compound & symmetry & system & functional & remark & result \\
\hline
In6Ga2Se7S & P3m1 & neutral S-on-Ga antisite (next to 1 In and 3 S), 48-atom cell & r2SCAN+D3(BJ) & - & average outward displacement of the defect's nearest neighbors 0.302 Å; maximum host-atom displacement 0.624 Å \\
Hf₃Se₂ & - & 2D slab & r2SCAN+rVV10 & - & work function 3.95 eV \\
Ag₂Au₂Mg₃(0001) surface & R3̄m & film thickness 13.4 Å & r2SCAN+SOC & doubtful: it includes the strain energy of another functional's geometry & surface energy γ 0.97 J/m^2 \\
IrKS₂(112̄0) surface & R3̄m & film thickness 7.4 Å & optB86b-vdW & doubtful: it includes the strain energy of another functional's geometry & surface energy γ 1.06 J/m^2 \\
Ba4Ta2O9 & P63/m & P substituting for O (4-fold site), 1 in 18 & r2SCAN+rVV10 & doubtful: differences from other cells or methods may come from unequal k-meshes, smearings or other settings & largest single-site spin moment (m_max) 0.502 μ_B \\
YLiS₂ & I4₁/amd & neutral antisite Li on the Y sublattice (LiY), 32-atom cell, μ_i = μ_i(pure element) & PET-OMat-S (machine-learned potential) & - & E_f 5.61 eV \\
PtSn₂HfSe₈ & Cm & - & rev-vdW-DF2 & - & formation energy per atom -0.57 eV/atom \\
Ga₂Ca₃Ge₂(010) surface & Immm & film thickness 11.1 Å & PET-OMat-S (machine-learned potential) & - & surface energy γ 0.76 J/m^2 \\
RhGe₄ & P3₁21 & Pb incorporated on the Ge sublattice (PbGe) (site 1 of 3), on 1 of 24 sublattice sites & r2SCAN & - & substitutional energy 0.80 eV \\
Ni₂ScGe₃ & Fmmm & Pt incorporated on the Ni sublattice (PtNi) (5-fold site), on 1 of 8 sublattice sites & HSE06 & doubtful: it includes the strain energy of another functional's geometry & substitutional energy -0.34 eV \\
ZrPt2Se4Te2 & P3m1 & Ta substituting for Zr, 1 in 4 & r2SCAN+D3(BJ)-ATM & - & density of states within about 0.4 eV of the Fermi energy 0.268 states/eV per atom \\
LaGa3Al & I4mm & - & PBEsol & without LO-TO splitting & top zone-centre optical mode 331 cm-1 \\
InPt₂SrSb(010) surface & P2₁/m & film thickness 9.0 Å & HSE06 & doubtful: the cells may differ in a second way, such as a distortion that only some of them made, so their differences needn't come from the stated change & work function 3.83 eV \\
Al₄Ga₃BN₈ & Cm & neutral Al vacancy (VAl) (site 3 of 3), 32-atom supercell & HSE06 & doubtful: the cell, or its vacuum, may be too small for this result & calculated largest energy gap near the Fermi level 2.249 eV; calculated HOMO-LUMO energy gap ΔE_HL 1.586 eV; total spin moment m_s of the cell 1 μ_B; largest single-site spin moment (m_max) 0.550 μ_B \\
La5Ru2Zn & Fmmm & Hf substituting for La (3-fold site), 1 in 20 & r2SCAN & - & density of states within about 0.4 eV of the Fermi energy 0.914 states/eV per atom \\
CuZrSiP & P4/nmm & neutral Si vacancy (VSi), 32-atom supercell & r2SCAN & - & average outward displacement of the defect's nearest neighbors 0.015 Å; maximum host-atom displacement 0.055 Å \\
Ga₄Zn₃Mg₂(110) surface & Fmmm & film thickness 8.8 Å & BEEF-vdW & doubtful: the cells may differ in a second way, such as a distortion that only some of them made, so their differences needn't come from the stated change & density of states within about 0.2 eV of the Fermi energy 0.330 states/eV per atom \\
InCo₄O₈(001) surface & F4̄3m & film thickness 12.2 Å & r2SCAN & doubtful: the run may have ended in a false, metastable or unconverged electronic or spin state & net magnetization 0.03 μB per atom \\
CuMoZr₂ & - & (110)-oriented film, thickness ~7 Å, Zn replacing the outermost Cu atoms & LDA & - & calculated energy band gap 0.00 eV \\
Ga₂Rh₄Mg₅ & P1̄ & neutral Rh vacancy (VRh) (11-fold site), 33-atom cell, μ_i = μ_i(pure element) & PET-OMAD-S (machine-learned potential) & - & E_f 1.75 eV \\
FeRb₃O₃ & C2/m & Ni incorporated on the Fe sublattice (NiFe), on 1 of 4 sublattice sites & HSE06 & - & calculated largest energy gap near the Fermi level 3.016 eV; calculated HOMO-LUMO energy gap ΔE_HL 3.016 eV; total spin moment m_s of the cell 2 μ_B; largest single-site spin moment (m_max) 3.861 μ_B \\
VZr₂N₂(110) surface & C2/m & film thickness 16.4 Å & HSE06 & - & density of states within about 0.2 eV of the Fermi energy 0.354 states/eV per atom \\
Ge₂Si₂C & Cm & - & MACE-MPA-0 (machine-learned potential) & - & bulk modulus 105 GPa \\
TiFeP & P-62m & - & r2SCAN & - & a-axis length 5.931 Å; cell length c 3.559 Å; ρ_calc 6.189 g/cm3; ⟨d_NN⟩ 2.358 Å; mean separation ⟨d⟩ between phosphorus and its 9 closest neighbors 2.413 Å \\
ZnCoZr & P6̄2m & - & WC & doubtful: it includes the strain energy of another functional's geometry & formation energy per atom -0.35 eV/atom \\
PbCoLaGeSi & Imm2 & - & r2SCAN+rVV10 & - & mean atomic volume 20.4 Å³ per atom \\
Hf3Ta4NbC8 & P2/m & Si substituting for C (next to 3 Hf, 1 Nb and 2 Ta), 1 in 16 & HSE06 & - & density of states within about 0.4 eV of the Fermi energy 0.228 states/eV per atom \\
AlB2 & P6/mmm & Ge substituting for Al, 1 in 8 & SevenNet-0 (machine-learned potential) & - & substitutional energy 2.58 eV \\
InGeS₃ & - & 2D slab & HSE06 & - & calculated largest energy gap near the Fermi level 2.622 eV; calculated HOMO-LUMO energy gap ΔE_HL 2.622 eV \\
InCuSbS₄ & Imma & - & r2SCAN & - & mean atomic volume 21.3 Å³ per atom \\
Ga₅P₄Sb & Cm & neutral antisite Sb on the Ga sublattice (SbGa) (site 4 of 5), 30-atom supercell & B1WC & - & calculated largest energy gap near the Fermi level 1.020 eV; calculated HOMO-LUMO energy gap ΔE_HL 1.020 eV \\
Bi₂Te₂Se(010) surface & P2₁/m & film thickness 6.5 Å & LDA & doubtful: the cell's symmetry or starting geometry may have kept it from a lower structure & ionization potential 5.01 eV \\